Simulation summary

With DFT (r2SCAN), we obtain for bismuth selenite (Pnma) an E<sub>form</sub> of -1.0 eV/atom. When Bi2(SeO3)3 (phase not stated) is measured, the formation enthalpy is -1404.6 kJ/mol (polycrystal, 298.15 K, solution calorimetry).